DFT results

CaLuPd2 (space group Fm-3m) was studied in r²SCAN, where its volume equals 20 Å³ per atom. Within GGA-PBEsol, Tb2Rh3Sn5 (space group Ibam) is found to have a volume of 21 Å³ per atom.